Simulation summary

| Crystal | Space group | Case | Theory | Remark | Result | expt. |
|---|---|---|---|---|---|---|
| monoclinic ScFe6Co6 | C2/m, No. 12 | - | DFT (PBE) | - | enthalpy of formation -0.06 eV atom⁻¹ | - |
| trigonal BaGaGeH | P3m1, No. 156 | - | DFT (r2SCAN) | - | volume per atom 21.3 Å³ per atom | - |
| BiF3 | Pnma | - | r2SCAN+rVV10 | - | density ρ 8.35 g/cm³; energy relative to competing phases -333 meV atom⁻¹; E_coh per atom 3.97 eV atom⁻¹ | BiF3 (phase not stated): density = 8.25 g/cm³ (293 K), cohesive energy = 3.47 eV per atom (heats of formation) |
| tetragonal Cd2HfF8 | I-42m, No. 121 | - | hybrid DFT (HSE06) | - | B (HSE06) 102 GPa; elastic shear modulus μ at the HSE06 level 31 GPa; E (HSE06) 84 GPa | - |
| Li2BaW2O8 | P-3 | - | an optimally tuned hybrid (PBE-based, with a spin-orbit correction) | - | excess of the minimum direct energy gap over Eg as predicted by the optimally tuned hybrid 0.00 eV | - |
| rhombohedral La2MnRuO6 | R-3, No. 148 | - | r2SCAN+U | - | volume per atom 12.7 Å³ per atom | - |
| tetragonal Pt5Ga2 | P4/mmm, No. 123 | - | DFT (PBE) | - | enthalpy of formation -0.37 eV atom⁻¹ | - |
| trigonal EuB2O3F2 | P31m, No. 157 | - | DFT (r2SCAN) | the magnetic order is undecided | maximum on-site magnetic moment 6.81 μ_B; net magnetization 1.03 T; energy advantage of parallel spin alignment over the best alternative arrangement 0.0 meV per magnetic atom | - |
| cubic Ba2FeRuO6 | Fm-3m, No. 225 | - | r2SCAN+U | - | maximum on-site magnetic moment 3.98 μ_B | - |
| triclinic Si5N2S3Cl10 | P1, No. 1 | - | r2SCAN+D4 | - | magnetic moment 0.00 Bohr magnetons per atom | - |
| Tl2Au2HfSe4 | C222 | no spin | r2SCAN+rVV10 | - | enthalpy of formation -0.60 eV atom⁻¹ | - |
| Hf3ZrO8 | Pm | - | DFT (r2SCAN) | - | volume per atom 10.0 Å³ per atom | - |
| orthorhombic NiFeCrO4 | Imma, No. 74 | transition: Curie | r2SCAN linear response, mean field | - | TC^MFA (linear response) 690 K | - |
| rhombohedral K4Sb3AsO12 | R-3m, No. 166 | - | hybrid DFT (HSE06) | - | theoretical energy band gap 2.66 eV | - |
| LuCuW2O8 | P-1 | - | hybrid DFT (HSE06) | - | theoretical direct band gap 2.51 eV | - |
| trigonal LiNi2Al3 | P-3m1, No. 164 | - | DFT (r2SCAN) | - | volume per atom 12.1 Å³ per atom | - |